First-principles data

Formula	Space group	Case	Theory	Result
Hg4S3Te	Pm	-	Stillinger-Weber (force field)	average volume per atom 27.0 Å3/atom
MgTiNi4	F-43m	on the lattice of MgZrNi4	DFT-LDA	electronic density of states near the Fermi level (within about 0.2 eV) 0.736 states/eV per atom